Calculated properties

* Hf2ZrNiIr2Al3 (space group Amm2): r²SCAN elastic constant (C11) 195 GPa, elastic constant (C12) 155 GPa, elastic constant (C13) 158 GPa, elastic constant (C22) 266 GPa, elastic constant (C23) 102 GPa, elastic constant (C33) 264 GPa
* BaCu2F8 (space group C2): r²SCAN mean Bader charge (Ba) 1.79 e, mean Bader charge (Cu) 1.61 e, mean Bader charge (F) -0.63 e
* AgVCl$_{6}$ (space group R$\bar{3}$, No. 148): r2SCAN + SOC r2SCAN gap with the coupling 0.54 eV
* CaBi$_{2}$O$_{6}$ (space group P$\bar{3}$1m, No. 162): r²SCAN electrons per atom (filled shells, Bi 6s) 1.0, band centre from the valence band top (filled shells, Bi 6s) -8.35 eV, electrons per atom (filled shells, Bi 6p) 1.1, band centre from the valence band top (filled shells, Bi 6p) -3.51 eV, electrons per atom (filled shells, O 2p) 5.0, band centre from the valence band top (filled shells, O 2p) -1.60 eV
* Zr2Co3Sn (space group P63/mmc): r²SCAN Neel temperature 697 K, mean field temperature 1410 K, Curie Weiss temperature 1070 K, magnon bandwidth 751 meV, fastest magnon speed 40 km/s
* In2VO5 (space group Pna21): r2SCAN+U mean Bader charge (In) 1.97 e, mean Bader charge (V) 2.22 e, mean Bader charge (O) -1.23 e
* HfNi14Ga (space group P4/mmm): r²SCAN field gradient Vzz (Hf) -8.28 ×10²¹ V/m², field gradient's asymmetry (Hf) 0.00, quadrupole coupling size (Hf) 675 MHz, highest NQR line (Hf) 145 MHz, field gradient Vzz (Ga) 0.20 ×10²¹ V/m², field gradient's asymmetry (Ga) 0.00
* iron(II) fluoride (space group C2/m, No. 12): r2SCAN+U shifted to the HSE06 gap onset of direct absorption at 1 per μm 4.75 eV, theoretical onset above band gap 1.24 eV, onset of direct absorption at 10 per μm 7.32 eV, direct absorption at 589 nm 0.00 per μm, efficiency of an ideal solar cell 0.5 μm thick by direct absorption 0.0 %
* KCuThSeS$_{2}$ (space group Cmcm, No. 63): r2SCAN+rVV10 mean Bader basin volume (K) 21.3 Å³, mean Bader basin volume (Cu) 14.2 Å³, mean Bader basin volume (Th) 20.8 Å³, mean Bader basin volume (Se) 32.8 Å³, mean Bader basin volume (S) 32.9 Å³
* Ba$_{2}$AgSn$_{6}$ (space group P$\bar{3}$m1, No. 164): r²SCAN permittivity at 633 nm (ε1) -4.1, permittivity at 633 nm (ε2) 21
* Hf$_{8}$FeZn$_{2}$ (space group C2/m, No. 12): r²SCAN mean Bader basin volume (Hf) 19.1 Å³, mean Bader basin volume (Fe) 20.4 Å³, mean Bader basin volume (Zn) 21.1 Å³
* CrHBr4 (space group C2/c): r2SCAN+U+rVV10 mean Bader basin volume (Cr) 10.1 Å³, mean Bader basin volume (H) 3.7 Å³, mean Bader basin volume (Br) 33.7 Å³